CSi3 (P2/m) by r2SCAN meta-GGA → ρ 2.664 g/cm^3, nearest-neighbor distance averaged over all atoms 1.958 Å, a 5.825 Å, unit cell dimension b 3.401 Å, c-axis length 6.061 Å, conventional unit-cell parameter β 91.63 °